First-principles data

| Formula | Space group | Functional | ΔEf [eV per atom] |
|---|---|---|---|
| NaBa₄Bi₃O₁₂ | Im3̄m | DFT-r2SCAN | -1.99 |